compound & symmetry & functional & wire-grid extinction ratio at 365 nm [dB] & wire-grid transmittance at 365 nm [%] \\
\hline
ordered ScMg$_{0.75}$Zn$_{0.25}$ & P4/mmm, tetragonal & Meep, on r2SCAN & 15.6 & 60 \\
VAs & Cmcm, orthorhombic & Meep, on r2SCAN & 30.5 & 65 \\
NbMn$_{2}$B$_{4}$ & Immm, orthorhombic & Meep, on r2SCAN & 28.9 & 65 \\
Sr$_{2}$Ti$_{2}$As$_{2}$OF$_{2}$ & I4/mmm, tetragonal & Meep, on r2SCAN with the gap of HSE06 & 19.8 & 69 \\
Ca$_{2}$Pb$_{3}$Bi$_{3}$ & Pmmm, orthorhombic & Meep, on r2SCAN & 21.9 & 68 \\
HfCuGeAs & P4/nmm, tetragonal & Meep, on r2SCAN & 37.1 & 63 \\
Fe$_{3}$GaGe$_{2}$ & P6/mmm, hexagonal & Meep, on r2SCAN & 30.3 & 65 \\
MgPt$_{7}$Ge$_{2}$ & I4/mmm, tetragonal & Meep, on r2SCAN & 25.9 & 67 \\